First-principles data

Crystal	Symmetry	System	Theory	Remark	Result
Hf4ZnN2S	P-6m2	C on the N site (CN), 1 in 8	MACE-MPA-0 (machine-learned potential)	-	substitution energy E_sub 1.1 eV
Cd5HgSe6	R3	-	HSE	-	calculated maximum bandgap in the neighbourhood of the Fermi energy 1.236 eV; calculated energy of the lowest unoccupied state relative to the highest occupied state 1.236 eV
(110)-oriented Ca2Ni3O8 surface	C2/m	10.0 Å film	GGA-PBEsol	-	electron affinity 5.0 eV
Lu2Rh5B4	Fmmm	-	r²SCAN	-	mean atomic volume 13 Å³/atom
NaNpCO5	Pmn21	(100) surface, 9.7 Å film	HSE	-	valence band maximum below the vacuum level 3.0 eV
(010)-oriented Ba5ZnIn2 surface	Pbam	14.1 Å film	GGA-PBEsol	-	N(E) within ~0.2 eV of E_F 0.858 states/eV per atom
(100)-oriented Nb2Ni surface	I4/mcm	9.2 Å film	HSE	-	calculated bandgap 0.0 eV
Cs2IrCl4Br2	I4/mmm	-	r²SCAN	-	formation energy -1.4 eV atom⁻¹
(100)-oriented BaCrS2 surface	P4/nmm	4.5 Å film	GGA-PBEsol	-	mean nearest-neighbour distance 2.495 Å; height difference between the highest and lowest nuclei in the film 2.543 Å; shortest interatomic contact 2.329 Å
(100)-oriented Mn2Zr2CGe2 surface	I4/mmm	7.6 Å film	HSE	-	work function φ 4.0 eV
CdHgAsBr	Pmma	two-dimensional structure, 1 layer	HSE06+D3	-	mean nearest-neighbour distance 2.590 Å; thickness between the outermost atoms 9.593 Å; unit-cell edge length a 4.660 Å; cell parameter along the b axis 10.96 Å
Pd7Cu2	P-31m	-	HSE	-	N(E) within ~0.4 eV of E_F 0.778 states/eV per atom
(0001)-oriented Ta5Mo2 surface	R-3m	6.5 Å film	HSE	-	work function φ 3.6 eV
VNbO4	Pmma	-	PBEsol+DMFT	-	largest lasting magnetic moment of any d shell in the paramagnetic regime 1.553 Bohr magnetons; highest instantaneous on-site magnetic moment of the d electrons 2.016 Bohr magnetons
Br4KPdRb	Pmmm, no. 47	neutral K on the Rb site, 28-atom cell	HSE	doubtful	calculated maximum bandgap in the neighbourhood of the Fermi energy 2.637 eV
CuMoO4-III	P-1	-	GGA-PBEsol	not the ground state; doubtful: two programs disagree under PBEsol	net magnetic moment μ 0.1 μ_B/atom